* Mo diffusion along the Rh Σ5(001) twist GB (fcc): DFT (r2SCAN) (remark: this method missed its lab check) segregation energy relative to the most stable site in bulk Rh (negative = favourable) -0.16 eV